Simulation summary

[r2SCAN meta-GGA] SiC [P63mc], In_Si at the C core of the vacancy-type Frank partial, 4H polytype, b = 1/4[0001], line direction ⟨11-20⟩, fault plane (0001), lowest-energy core found, one defect every 12.3 Å along the line: d_min(In–X) in bulk, X = any neighboring atom, charge state -1 = 2.12 angstrom, Löwdin charge of In in the bulk, charge state -1 = 0.66 e